When a vacancy on P's site in zinc-blende AlP (F-43m) (charge +3, no free-carrier scattering, 1e20 defects/cm³) is calculated with HSE06 (partly with r2SCAN force constants) + T-matrix and Boltzmann transport (remark: the same calculation in r2SCAN missed its lab check on dopants that give free carriers; the defect's scattering is probably a little low; a lower structure may have been missed; this charge state may not be the stable one), the lattice thermal conductivity suppression (1 − κL/κL,0) at room temperature is 66 % and the additional thermal resistivity at room temperature is 18 m K/kW.
When ZrO2 in the polar orthorhombic Pca2_1 structure with La replacing 6.25% and Ti replacing 3.12% of the cations, charge-balanced by vacancies on 1.56% of the O sites (stress-free, one quasi-random Zr29La2TiO63 cell, single domain, axis 1 the long one and 3 along the polarization as counted from fluorite) is calculated with r2SCAN+rVV10 (remark: not checked against measurements), the elastic tensor component C11 is 313 GPa, the elastic tensor component C22 is 351 GPa, the elastic tensor component C33 is 344 GPa, the elastic tensor component C23 is 114 GPa, the elastic tensor component C13 is 95 GPa and the elastic tensor component C12 is 121 GPa.
When silicon-site germanium in zirconium silicate (I41/amd) is calculated with DFT (r2SCAN), the Bader charge of the Ge atom in charge state 0 is 2.49 e.
When H2O* + I* → HI* + OH* over the Ni-terminated δ-Ni2Si (100) surface (cell axes b < a < c) is calculated with harmonic transition-state theory on r2SCAN+rVV10//rev-vdW-DF2 (remark: the same calculation in rev-vdW-DF2 missed its lab check on barriers), the base-10 logarithm of the per-site forward rate constant in s⁻¹ at 200 °C and unit coverages is -1.3, the base-10 logarithm of the per-site forward rate constant in s⁻¹ at 300 °C and unit coverages is 0.9, the base-10 logarithm of the per-site forward rate constant in s⁻¹ at 400 °C and unit coverages is 2.5 and the log10 of the reverse rate coefficient in s⁻¹ per surface site at 300 °C, for unit coverages of the reacting species is 11.7.